Simulation summary

compound, symmetry, method, result
Zr3Ni3Sb4, I-43d, HSE06, "largest principal value of the lattice thermal conductivity tensor at 300 K (HSE06, phonon BTE) 4.52 W/m-K"
copper iron oxide (CuFeO3), "R-3, rhombohedral", r2SCANh, total magnetic moment per atom 0.60 μB/atom